Calculated properties

G₀W₀@PBE predicts that orthorhombic BaHgS₂ (#26) (based on the r²SCAN-rVV10 crystal structure) has a calculated band-gap energy of 2.0 eV. revPBE+D3 predicts that zircon-type gadolinium vanadate has a calculated band-gap energy of 3.0 eV. vdW-DF3-opt2 predicts that cubic Nd₃Te₄ (#220) (remark: 4f levels left out) has a calculated band-gap energy of 0.0 eV. B3LYP predicts that diopside (calcium magnesium metasilicate) (#15) has a calculated band-gap energy of 7.2 eV.